Computed values

PtGa (P4/mmm), (212) slab | r2SCAN (remark: perhaps lowered by a distortion) | surface energy γ 0.55 J m-2
CaCu3Mn2Ru2O12 (C2/m), (110) slab | r2SCAN | surface energy γ 1.44 J m-2